{"formula": "hydroxylated α-cristobalite SiO2(101) (single silanols, 4.9 OH/nm²)", "case": "band of the O-H stretch of hydrogen-bonded OH bonded to Si (the lower in wavenumber of 2 such; 2 modes per cell) at the reacting site after the step Ge-O-H* + HfCl4 → Ge-O-HfCl3* + HCl (earlier: GeCl4 binds at O-H and loses Cl as HCl, then H2O replaces the grafted group's Cl with OH, releasing HCl (three times)), 1.6 nm² per periodic cell", "xc": "PBEsol", "remark": "the product may have lower forms", "mean length of the bonds involved in the stretch [Å]": 0.999}